Simulation summary

Crystal & Symmetry & System & Functional & Remark & Result \\
\hline
Ba1 Ca7 S12 Zn4 & No. 6 & - & GGA-PBE & - & direction-averaged hole mass m$_{h}$ (harmonic mean) 0.732 m_0 \\
AuScO2 & P63/mmc & +3% biaxial strain in the (0001) plane, other dimensions held & GLLB-SC & - & direction-averaged hole mass m$_{h}$ (harmonic mean) 0.948 m_0 \\
Ge1 O8 Si2 Sn1 & No. 71 & - & r²SCAN & - & direction-averaged hole mass m$_{h}$ (harmonic mean) 1.336 m_0 \\
K6 O7 Si2 & No. 14 & under uniaxial strain of +1.6% in the [010] direction & r²SCAN & doubtful & direction-averaged hole mass m$_{h}$ (harmonic mean) 7.942 m_0 \\
Ge3 O8 Pb3 Zn2 & No. 99 & - & LDA & doubtful: the gap is so narrow that the bands may be inverted & direction-averaged hole mass m$_{h}$ (harmonic mean) 0.732 m_0 \\
Ba1 Ca1 O6 Zr2 & No. 25 & - & GGA-PBEsol & doubtful & direction-averaged hole mass m$_{h}$ (harmonic mean) 1.614 m_0 \\
Al2 Ga3 In1 N6 & No. 8 & under biaxial strain of -0.5% in the (001) plane & GGA-PBE & - & direction-averaged hole mass m$_{h}$ (harmonic mean) 0.597 m_0; strain-induced change in total energy 0.639 meV per atom; mean in-plane stress σ$_{∥}$ (positive = tensile) -1.594 GPa \\
B2NP & P-4m2 & - & r2SCAN+SOC & - & direction-averaged hole mass m$_{h}$ (harmonic mean) 0.307 m_0 \\
Mg3 N8 Si4 Zn1 & No. 1 & - & optB88-vdW & - & direction-averaged hole mass m$_{h}$ (harmonic mean) 1.185 m_0 \\
Ge1 O4 Zr1 & No. 11 & under uniaxial strain of +2% in the [010] direction & GGA-PBE & doubtful & direction-averaged hole mass m$_{h}$ (harmonic mean) 2.933 m_0 \\
CrMoO6 & Pm & - & r²SCAN & doubtful & direction-averaged hole mass m$_{h}$ (harmonic mean) 1.734 m_0 \\
Bi2 Se1 Te2 & No. 160 & under uniaxial strain of -0.8% in the [1-100] direction & PBE+D3(BJ) & - & direction-averaged hole mass m$_{h}$ (harmonic mean) 0.099 m_0; strain-induced change in total energy 0.332 meV per atom; uniaxial stress (tension positive) -0.411 GPa \\
Cd2 F6 Hg1 & No. 164 & (0001) in-plane biaxial strain of +3%, no out-of-plane cell relaxation & GGA-PBEsol & - & direction-averaged hole mass m$_{h}$ (harmonic mean) 7.137 m_0; strain-induced change in total energy 13.88 meV per atom; mean in-plane stress σ$_{∥}$ (positive = tensile) 5.607 GPa \\
Na2GeO3 & Cmc21 & - & r²SCAN & doubtful & direction-averaged hole mass m$_{h}$ (harmonic mean) 3.419 m_0 \\
Mg1 S3 Ti1 & No. 99 & - & rev-vdW-DF2 & doubtful & direction-averaged hole mass m$_{h}$ (harmonic mean) 0.837 m_0 \\
S1 Sc1 Se1 Tl1 & No. 160 & - & GGA-PBEsol & - & direction-averaged hole mass m$_{h}$ (harmonic mean) 0.253 m_0 \\
Al2 Ga1 N3 & No. 156 & under biaxial strain of +0.5% in the (0001) plane & GGA-PBEsol & - & direction-averaged hole mass m$_{h}$ (harmonic mean) 0.727 m_0; strain-induced change in total energy 0.685 meV per atom; mean in-plane stress σ$_{∥}$ (positive = tensile) 2.195 GPa \\
Mo1 Te4 W1 & No. 187 & - & TASK & - & direction-averaged hole mass m$_{h}$ (harmonic mean) 0.536 m_0 \\
CaMg2Sb2 & P-3m1 & - & PBEsol+D3(BJ)-ATM & - & direction-averaged hole mass m$_{h}$ (harmonic mean) 0.208 m_0; G$_{VRH}$ 30.06 GPa; E$_{Hill}$ 74.28 GPa; elastic constant C$_{11}$ 89.85 GPa; elastic constant C$_{12}$ 32.63 GPa \\
trigonal K$_{3}$NaCr$_{2}$O$_{8}$ & - & under biaxial strain of -1% in the (10-10) plane & GGA-PBEsol & doubtful & direction-averaged hole mass m$_{h}$ (harmonic mean) 3.413 m_0 \\
Li1 Na1 O6 Ta2 & No. 146 & - & GGA-PBE & doubtful & direction-averaged hole mass m$_{h}$ (harmonic mean) 2.241 m_0 \\
BaSnHfZrO6 & I-4 & - & r²SCAN & doubtful & direction-averaged hole mass m$_{h}$ (harmonic mean) 1.154 m_0 \\
Ba1 O6 Pb1 Ti2 & No. 25 & (010) in-plane biaxial strain of +1.6%, no out-of-plane cell relaxation & GGA-PBEsol & doubtful & direction-averaged hole mass m$_{h}$ (harmonic mean) 1.124 m_0 \\
Al1 La1 Nb2 O8 & No. 5 & - & GGA-PBE & doubtful & direction-averaged hole mass m$_{h}$ (harmonic mean) 2.345 m_0 \\